Calculated properties

- surface-fluorinated wurtzite ZnO(0001) bearing 5.6 × 10¹⁴ bridging F/cm², after adsorption of 1.8 × 10¹⁴ HF molecules/cm², 1.08 nm² cell: r²SCAN+rVV10 (remark: a rebuilt layer, which a real surface needn't reach; from a provisional projection; the polar slab has an unscreened field) ICOHP before modification, averaged over the intact back bonds between Zn and lifted surface O bound to 1 added H -2.05 eV, mean post-modification ICOHP of the unbroken back bonds to zinc for a lifted surface oxygen atom bonded to 1 of the added hydrogen atoms -1.72 eV